We ran scalar-relativistic LDA on the Si–Xe pair (neutral atoms, isolated) (vs. Ecm, classical scattering on the repulsive part of V(r), lowest state found) (remark: not checked against measurements) and found that its σm at 100 eV is 4.58 Å², its σm at 300 eV is 2.58 Å², its σm at 1000 eV is 1.28 Å² and its σm at 3000 eV is 0.604 Å².